## Fe₃Zr₂Si(101̄0) slab (P6₃/mmc), film thickness 4.3 Å
r²SCAN+rVV10 results
remark: doubtful: it includes the strain energy of another functional's geometry
surface energy: 2.6 J/m2

## Sn₆Cu₅Au(112̄0) slab (P3̄1m), film thickness 10.8 Å
DFT (r2SCAN) results
surface energy: 0.8 J/m2

## Ti₂HfSb(010) slab (Cmcm), film thickness 10.0 Å
MS1 results
remark: doubtful: it includes the strain energy of another functional's geometry
surface energy: 1.6 J/m2

## Fe8Al2Si (C2/m), (100) surface, 5.0 Å film
DFT-PBEsol results
surface energy: 2.6 J/m2

## Pd₂SrSi₂(100) slab (I4/mmm), film thickness 8.5 Å
AM05 results
remark: doubtful: it includes the strain energy of another functional's geometry
surface energy: 1.2 J/m2

## HgCd₂Te₃(010) slab (Cc), film thickness 13.8 Å
hybrid DFT (HSE06) results
surface energy: 0.2 J/m2

## CoRu₃Sc₄(100) slab (I4/mmm), film thickness 6.7 Å
DFT-PBEsol results
surface energy: 2.1 J/m2

## SnEuF₇(100) slab (P2₁), film thickness 11.8 Å
hybrid DFT (HSE06) results
remark: doubtful: it includes the strain energy of another functional's geometry
surface energy: 0.7 J/m2